DFT results

Within optB88-vdW//rev-vdW-DF2, MoOCl3 on O/Mo(110) at an O precoverage of 5.3 atoms/nm² (1.12 nm² cell) (remark: the same calculation in rev-vdW-DF2 missed its lab check on clean surfaces; it may split as it lands; an adsorbed state may be short-lived) is found to have a change in adsorption energy from the clean surface (positive if weaker) of 1.07 eV.